Simulation summary

## Al7BN8 [Cm], Sb on Al's site, an ordered alloy, on the 4b site with 4 N neighbours at a mean 1.90 Å
DD-RSH-CAM results
nearest-neighbor Sb-N distance (charge state +2): 1.94 Å
distance of the Sb atom from the lattice site, charge +2: 0.04 Å
nearest-neighbor Sb-N distance (charge state +1): 2.00 Å
distance of the Sb atom from the lattice site, charge +1: 0.20 Å
nearest-neighbor Sb-N distance (charge state 0): 2.04 Å
distance of the Sb atom from the lattice site, charge 0: 0.30 Å

## Ta3N5 [Cmcm], Sb on Ta's site, on the 8f site with 6 N neighbours at a mean 2.09 Å
DD-RSH-CAM results
nearest-neighbor Sb-N distance (charge state 0): 2.00 Å
distance of the Sb atom from the lattice site, charge 0: 0.05 Å